DFT results

With SevenNet-0 (machine-learned potential), we obtain for orthorhombic Ni2CaP4 [Fddd, orthorhombic] a formation energy of -0.6 eV/atom.

Calculations on a rhombohedral BiSn2Au(11-20) slab [R-3m, rhombohedral] (6.4 Å film) with PBEsol (remark: doubtful) yield a density of states within about 0.2 eV of the Fermi level of 0.553 states/eV per atom.